{"compound": "bare RuAl(110)", "system": "surface Ru atom (bonded to 6 Al and 4 Ru, and to Cl of the adsorbate; 0.2 Å above the adsorbate-free surface's top heavy atom; one of 4 alike) beside intact adsorbed MoCl5, coverage 1.00 per nm²", "method": "r2SCAN ΔSCF on r2SCAN+rVV10 geometries", "remark": "its lab check passed, but had no case like this; at best metastable, as a reacted form is lower", "Ru 3d5/2 core-level shift with respect to the substrate line [eV]": 0.30, "Ru 3d5/2 core-level shift excluding final-state screening, relative to the same line of the substrate [eV]": 0.45, "screening component of the substrate-referenced ruthenium 3d5/2 binding-energy shift [eV]": -0.15}